DFT results

## Bi4InS7 (space group Cm), (100) surface
r²SCAN+rVV10 results
surface energy: 0.3 J/m²

## (10-2) Mg3Au6Zn surface (space group P21/m, no. 11)
r²SCAN results
remark: on (10−2), next to Au
barrier to splitting gaseous H2 in r2SCAN: 0.576 eV
transition-state energy for splitting H2 in r2SCAN: 0.58 eV

## CaZrO3 (space group R-3, no. 148)
HSE06 results
net magnetic moment: 0.0 μB per atom

## LuWO4 (space group P-1, no. 2)
HSE06 results
calculated least direct gap: 2.04 eV
density: 9.43 g/cm³
energy above competing phases: 111 meV/atom

## Mg17GaAl11 (space group Cm, no. 8), F at an interstitial site
r²SCAN results
binding energy of one added F atom: 4.23 eV
volume that one added F atom takes up: 11.5 Å³
change of the cell's net moment with one F atom added: 0.00 μB

## B4C (space group Cm, no. 8), gap: HSE06, wavelength: 589, thickness: 500
r²SCAN results
calculated Kane energy of the transition across the least direct gap: 0.02 eV

## Sr3Si4 (space group Immm)
r²SCAN results
shear modulus: 37 GPa
Young's modulus: 90 GPa

## PdSe2 (space group C2/c), (100) surface
r²SCAN results
surface energy: 0.6 J/m²

## YSc3O6 (space group P21/m, no. 11)
G₀W₀@r²SCAN results
calculated band gap by G0W0: 4.90 eV

## CuGa5O8 (space group F-43m)
r²SCAN results
shear modulus: 65 GPa
Young's modulus: 174 GPa

## Cu2HgSiSe3S (space group Pmn21, no. 31)
r²SCAN+rVV10 results
mean surface energy of the equilibrium shape: 0.43 J/m²
share of the equilibrium shape on its main form of face: 36 %
flatness of the equilibrium shape: 1.48
formation energy of a 5 nm particle: -0.299 eV per atom

## LiCu7In8S16 (space group I-4, no. 82)
r²SCANh results
density: 4.58 g/cm³
energy above competing phases: 1 meV/atom